{"formula": "monoclinic ordered Hf0.5Ti0.5O2", "sg": "Pc", "case": "(0 1 0) surface, 15.8 Å slab", "xc": "optB88-vdW", "remark": "doubtful: it includes the strain energy of another functional's geometry", "surface energy σ [J m⁻²]": 0.98}